{"formula": "gaseous MoOCl(OiPr)", "case": "name: chloro(isopropoxo)oxomolybdenum", "xc": "ωB97X-D3(BJ)", "spin population (Hirshfeld) of the chlorine atom": 0.11, "Hirshfeld ρ_spin(OiPr)": 0.10}